Compound	Space group	Case	Theory	Result	expt.
PdNiSi2	P4/nmm	no spin	DFT-r2SCAN	density 7.17 g/cm3; crystal binding energy relative to isolated atoms 4.92 eV per atom; electronic density of states at the Fermi level N(EF) 0.28 per eV per atom	-
ZnAu2Ca	Cmcm	-	DFT-r2SCAN	density 10.51 g/cm3; formation energy ΔEcp relative to the most competing phases -1 meV per atom; crystal binding energy relative to isolated atoms 3.23 eV per atom; electronic density of states at the Fermi level N(EF) 0.36 per eV per atom	-
rubidium bisulfide (RbHS)	P4/nmm	-	DFT-r2SCAN	density 2.77 g/cm3; formation energy ΔEcp relative to the most competing phases 25 meV per atom; crystal binding energy relative to isolated atoms 2.89 eV per atom	-
Sb2HCl5	Pm	-	r²SCAN+D4	density 3.03 g/cm3	-
BiBaNa	F-43m	-	DFT-PBE	density 4.67 g/cm3; formation energy ΔEcp relative to the most competing phases 73 meV per atom; crystal binding energy relative to isolated atoms 2.55 eV per atom	-
ZrScSi2	Pmn2_1	-	DFT-r2SCAN	density 4.48 g/cm3; formation energy ΔEcp relative to the most competing phases 19 meV per atom; crystal binding energy relative to isolated atoms 5.67 eV per atom; electronic density of states at the Fermi level N(EF) 0.46 per eV per atom	-
V2SbAsO6	R3	-	DFT-r2SCAN	density 4.49 g/cm3; crystal binding energy relative to isolated atoms 5.19 eV per atom	-
RbCu2Br3	Cmcm	-	DFT-r2SCAN	density 4.40 g/cm3; crystal binding energy relative to isolated atoms 3.00 eV per atom	-
BeNiHf2	Amm2	-	DFT-r2SCAN	density 11.19 g/cm3; crystal binding energy relative to isolated atoms 5.57 eV per atom; electronic density of states at the Fermi level N(EF) 1.048 per eV per atom	-
CuTlS	Pnma	-	DFT-r2SCAN	density 7.75 g/cm3; formation energy ΔEcp relative to the most competing phases -14 meV per atom; crystal binding energy relative to isolated atoms 3.34 eV per atom	-
CuCrO2	R-3m	-	r²SCAN+U	density 5.62 g/cm3; formation energy ΔEcp relative to the most competing phases -53 meV per atom	-
TlF-I	P4/nmm	-	r²SCAN+rVV10	density 8.66 g/cm3; formation energy ΔEcp relative to the most competing phases 19 meV per atom; crystal binding energy relative to isolated atoms 3.49 eV per atom	TlF (Pbcm): cohesive energy = 582 kJ/mol (heats of formation); TlF (orthorhombic, Pbcm): density = 8.36 g/cm³
AgCu6O8	Fm-3m	-	DFT-r2SCAN	density 5.38 g/cm3; crystal binding energy relative to isolated atoms 3.83 eV per atom; electronic density of states at the Fermi level N(EF) 0.474 per eV per atom	-
RbICl	C2/m	-	DFT-PBE	density 2.11 g/cm3; formation energy ΔEcp relative to the most competing phases 32 meV per atom; crystal binding energy relative to isolated atoms 2.46 eV per atom	-
Be2Lu2SiO7	P-42_1m	-	DFT-r2SCAN	density 6.92 g/cm3; formation energy ΔEcp relative to the most competing phases -2 meV per atom; crystal binding energy relative to isolated atoms 6.81 eV per atom	-
CuCoC2N2	Cc	-	DFT-r2SCAN	density 3.33 g/cm3; crystal binding energy relative to isolated atoms 5.19 eV per atom	-